First-principles data

With HSE06 on r²SCAN geometries, we obtain for an In atom (bonded to 6 O; to 5 O without the defect; 2.77 Å from the defect) at interstitial H (charge -1; as a hydroxyl; nearest metals Zn at 2.4 Å, Ga at 2.5 Å, In at 2.6 Å, In at 2.7 Å and In at 2.8 Å) in amorphous mixed oxide of indium, gallium and zinc in the atomic proportions 5:1:3 (remark: such values missed their lab check, which had only other elements; a learned potential made the glass; metals trap two of the electrons, and in HSE06 such forms are almost never as stable as charge +1) a quadrupole coupling C_Q of ¹¹⁵In of 127 MHz. Calculations on an In atom (bonded to 6 O at 2.09 to 2.39 Å) in low-density a-InGaZnO4 model with ρ = 4.75 g·cm⁻³ (no defects, quench #7) with HSE06 on r²SCAN geometries (remark: such values missed their lab check, which had only other elements; a learned potential made the glass) yield a quadrupole coupling C_Q of ¹¹⁵In of -238 MHz. With LAK on r²SCAN geometries, we obtain for an In atom (bonded to 6 O; 2.79 Å from the defect) at interstitial H (charge +1; as a hydroxyl; nearest metals Zn at 2.4 Å, Zn at 2.6 Å, Zn at 2.6 Å, In at 2.7 Å and Zn at 2.8 Å) in amorphous indium zinc oxide with an atomic In:Zn ratio of 1:2 (remark: such values missed their lab check, which had only other elements; a learned potential made the glass) a quadrupole coupling C_Q of ¹¹⁵In of -302 MHz. With r2SCAN, we obtain for an In atom (bonded to 6 O at 2.13 to 2.43 Å) in amorphous mixed oxide of indium, gallium and zinc in the atomic proportions 10:1:1 (no defects, quench #2) (remark: such values missed their lab check, which had only other elements; a learned potential made the glass) a quadrupole coupling C_Q of ¹¹⁵In of 216 MHz and a field-gradient asymmetry η of 0.14.